Calculated properties

crystal; space group; case; theory; remark; result
molybdenum monocarbide; No. 187; Ti diffusion by exchange with a vacancy, substituting for Mo, as a complex with a vacant Mo site; optB86b-vdW on r2SCAN geometries; the same calculation in r2SCAN missed its lab check; E_a for diffusion at constant c_v 2.78 eV
amorphous In-Ga-Zn oxide (In:Ga:Zn = 5:1:6); -; "Zn atom (bonded to 4 O; 2.83 Å from the defect) at an O vacancy (charge 0; the missing O was bonded to 1 In and 2 Zn; nearest metals In at 1.3 Å, Zn at 1.7 Å, Zn at 2.7 Å, Zn at 2.8 Å and Zn at 3.2 Å)"; r²SCAN; "such values missed their lab check; a learned potential made the glass; includes a lasting rearrangement of the glass"; "zinc-67 quadrupolar coupling C_Q 24.0 MHz; quadrupolar asymmetry parameter η_Q 0.61"